Crystal & Space group & Theory & Remark & Result \\
\hline
Ca$_{3}$CoAl$_{4}$O$_{10}$ & Pca2$_{1}$ & DFT-HSE06 & - & largest sphere-integrated Co moment magnitude 2.46 μB \\
SrFe12O19 & P63/mmc & DFT-HSE06 & - & largest sphere-integrated Fe moment magnitude 4.01 μB; largest sphere-integrated O moment magnitude 0.39 μB \\
CuGeF6 & P21/c & DFT-HSE06 & - & largest sphere-integrated Cu moment magnitude 0.85 μB \\
AgClF2 & P-1 & DFT-HSE06 & - & largest sphere-integrated Ag moment magnitude 0.60 μB \\
NiFeCl$_{5}$ & C2/c & DFT-HSE06 & - & largest sphere-integrated Fe moment magnitude 3.93 μB; largest sphere-integrated Ni moment magnitude 1.67 μB; largest sphere-integrated Cl moment magnitude 0.11 μB \\
OsOBrCl & Imm2 & DFT-HSE06 & - & largest sphere-integrated Os moment magnitude 0.60 μB \\
CaTi$_{2}$O(PO$_{4}$)$_{2}$ & Pnma & DFT-HSE06 & - & largest sphere-integrated Ti moment magnitude 0.72 μB \\
LaCe$_{3}$Sm$_{2}$N$_{6}$ & C2/m & DFT-HSE06 & 4f moments left out & largest sphere-integrated Ce moment magnitude 0.79 μB \\
ZnP3O9 & Cc & DFT-HSE06 & - & largest sphere-integrated O moment magnitude 0.23 μB \\
BaFe$_{2}$CmO$_{5}$ & P4/mmm & DFT-HSE06 & - & largest absolute value of the integrated magnetization in a Cm atomic sphere 6.55 μB; largest sphere-integrated Fe moment magnitude 3.76 μB \\
NaCoGaF6 & P-31c & DFT-HSE06 & - & largest sphere-integrated Co moment magnitude 2.66 μB \\
K2NiPd2O6 & C2/m & DFT-HSE06 & - & largest sphere-integrated Ni moment magnitude 1.71 μB \\
MgMnGe2O6 & C2/c & DFT-HSE06 & - & largest sphere-integrated Mn moment magnitude 4.22 μB \\
rhombohedral perovskite LaCuO$_{3}$ & - & DFT-HSE06 & - & largest sphere-integrated Cu moment magnitude 0.98 μB \\
CsK$_{2}$MnCl$_{5}$ & I4/mcm & DFT-HSE06 & - & largest sphere-integrated Mn moment magnitude 4.31 μB \\
LiCu2UCl8 & P-1 & DFT-HSE06 & - & largest sphere-integrated U moment magnitude 1.86 μB; largest sphere-integrated Cu moment magnitude 0.39 μB \\